Compound, System, Method, A_iso(¹³C) [MHz], Axial component b of the carbon-13 hyperfine tensor (A∥ = a + 2b) [MHz], Voronoi spin population of the atom [electrons]
3C-SiC, "W_Si, 3C polytype, charge 0, spin 1, about Td symmetry, nucleus: C with 4 Si at 1.89 Å, 3.61 Å from the atom with the most spin, mean of 12 alike", DD-PBE0 on HSE06 geometries, -0.23, 0.36, 0.002